Q: What does r2SCAN+SOC give for V5In in Cmmm?
A: The N(E) within ~0.2 eV of EF is 0.747 states/eV per atom.

Q: What does DFT-PBEsol give for In3BP3Sb in Amm2?
A: The K0 is 70 GPa.

Q: What does DFT-r2SCAN give for NbAsS in Immm (uniaxially strained by +3% along [001])?
A: The N(E) within ~0.2 eV of EF is 0.739 states/eV per atom, the strain energy per atom is 7.140 meV atom⁻¹ and the σ (uniaxial, tension positive) is 4.501 GPa.

Q: What does DFT-r2SCAN give for ordered Cs0.75Rb0.25AsH in P1 (remark: without LO-TO splitting)?
A: The highest Γ-point phonon frequency is 2036 1/cm.

Task: estimate the PET-OMAD-S (machine-learned potential) result for HfAu2Al in Fm-3m.
Answer: E_form -0.54 eV per atom

Q: What does DFT-HSE06 give for MoRu2 in C2/c (in the MoNi2 lattice)?
A: The calculated bandgap energy is 0.00 eV.

Q: What does DFT-PBEsol give for BaZnGa3 in I-4m2?
A: The E_form is -0.43 eV per atom.

Q: What does DFT-HSE06 give for LiHSe in Cc (+1.6% axial strain along [001] at fixed cross-section)?
A: The calculated min. direct gap is 3.869 eV, the strain energy per atom is 0.471 meV atom⁻¹ and the σ (uniaxial, tension positive) is 0.505 GPa.

Task: estimate the optB88-vdW result for β′-MoO3 in P21/c (+2.25% shear strain between [010] and [001]).
Answer: calculated bandgap energy 1.59 eV
In the lab, unstrained MoO3 (α, orthorhombic, Pnma) shows an optical gap of 3.1 eV (powder, 298 K, approximate, UV-Vis diffuse reflectance).

Task: estimate the PET-OMAD-S (machine-learned potential) result for ordered In0.5Al2.5N2As in R3 (+2.4% equibiaxial strain in (0001), other strain components zero).
Answer: strain energy per atom 14.98 meV atom⁻¹ and ⟨σ∥⟩ (tension positive) 5.973 GPa

Task: estimate the DFT-HSE06 result for Cu2HgCl3I in P1.
Answer: atomic volume 27.6 Å³/atom

Task: estimate the DFT-r2SCAN result for ordered GaP0.5As0.5 in C2/m.
Answer: E_form -0.33 eV per atom